## α-Al2O3, complex of a Mg-for-Al substitution and a Ge-for-Al substitution (MgAl–GeAl), charge -1, spin 1/2, about C3 symmetry, nucleus: O with 4 Al at 1.83 to 2.00 Å, 4.22 Å from the atom with the most spin, mean of 3 alike
DFT-HSE06 results
remark: this charge is never the stable one
isotropic ¹⁷O hyperfine constant A_iso: -6.31 MHz
¹⁷O anisotropic HFCC A_aniso (A∥ = A_iso + 2A_aniso): -0.81 MHz
e²qQ/h for ¹⁷O: 2.19 MHz
EFG asymmetry parameter η: 0.81
integrated spin magnetization in the atom's Voronoi volume: 0.005 electrons
spin-up minus spin-down s occupation in the atom's PAW sphere: 0.001 electrons

## monoclinic ZrO2 [P21/c], Se-for-O substitution (SeO), charge +3, spin 1/2, on the O site with 3 Zr at a mean 2.09 Å, about C1 symmetry, nucleus: O with 1 Se at 1.90 Å and 3 Zr at 2.23 to 2.26 Å, 1.9 Å from the atom with the most spin
r2SCAN on HSE06 geometries results
remark: this charge is never the stable one; in a test radical the isotropic part was over 25% off the all-electron value
isotropic ¹⁷O hyperfine constant A_iso: -27.0 MHz
¹⁷O anisotropic HFCC A_aniso (A∥ = A_iso + 2A_aniso): -15.6 MHz